DFT results

When a vanadium dopant on a Ti site in TiSnS$_4$ in #164 (1 in 4) is calculated with r2SCAN+D3(BJ), the substitution energy E$_{sub}$ is 1.86 eV.
We ran PBE+D3(BJ) on $\mathrm{S_{Se}}$ (next to 1 In and 2 Sb) in InSb$_3$Se$_2$Te$_4$ in #1 (1 in 6) and found that its unit cell dimension a is 4.191 angstrom, its lattice parameter b is 7.190 angstrom, its c-axis length is 10.10 angstrom, its ⟨d⟩ from the doped site to its 3 NNs is 2.665 angstrom and its change in cell volume per atom is -0.433 %.
When alpha-MgH$_2$(100) surface (6.7 Å film) is calculated with PBEsol, the film thickness measured between the outermost atomic centers is 6.444 angstrom and the shortest interatomic distance is 1.885 angstrom.
We ran PET-MAD-S 1.6 (machine-learned potential) on AuAgLi$_7$N$_3$ in #160 and found that its formation enthalpy is -0.35 eV/atom.
We ran MACE-MPA-0 (machine-learned potential) on NbScSr$_2$O$_6$ in #123 and found that its mean atomic volume is 13.8 A^3/atom.
When a (010) film of TiAl2 (about 12 Å thick) is calculated with PBEsol, the E$_{vac}$ − E$_F$ is 4.33 eV.
We ran PBE on MnCdTe$_2$(11$\bar{2}$0) surface in #164 (8.5 Å film) and found that its surface energy γ is 0.08 J m⁻².
When Al3In3Ga2N8 in Cm is calculated with revPBE+D3(BJ) (remark: doubtful: it includes the strain energy of another functional's geometry), the excess enthalpy over a mechanical mixture of Pm In$_3$GaN$_4$ and Pm Al$_3$GaN$_4$ is 53.41 meV per atom.